Calculated properties

The reaction Bi (adatom) + P (top layer) → Bi (top layer) + P (adatom) (incorporation of an adatom) on clean InP (110) (1.47 nm² cell) was studied in rev-vdW-DF2//r²SCAN+rVV10 (remark: not checked against measurements), where its incorporation energy (negative if favourable) equals 0.50 eV.
Within HSE06-D3(BJ)//r²SCAN+rVV10, the reaction N (adatom) + P (top layer) → N (top layer) + P (adatom) (incorporation of an adatom) on clean GaP(110) (1.25 nm² cell) (remark: not checked against measurements; includes a rearrangement of the surface) is found to have an incorporation energy (negative if favourable) of -0.22 eV.
The reaction Mg (adatom) + In (top layer) → Mg (top layer) + In (adatom) (incorporation of an adatom) on clean InAs(110) (1.57 nm² cell) was studied in HSE06-D3(BJ)//r²SCAN+rVV10 (remark: not checked against measurements; includes a rearrangement of the surface), where its incorporation energy (negative if favourable) equals -0.76 eV.
Within r²SCAN+rVV10, the reaction Zn (adatom) + Ga (top layer) → Zn (top layer) + Ga (adatom) (incorporation of an adatom) on clean GaAs (110) (1.35 nm² cell) (remark: not checked against measurements) is found to have an incorporation energy (negative if favourable) of -0.24 eV.